[DFT-LDA] Cu2AgSn6 (C2/m): D(E) averaged from about 0.2 eV below to about 0.2 eV above E_F = 0.393 states/eV per atom